formula  symmetry  case  functional  computed smallest direct gap [eV]
In3AlGa2P3Sb3  P31m  -  DFT-r2SCAN  0.333
ordered GaTe0.5Se0.5  -  nanosheet  DFT-PBEsol  1.223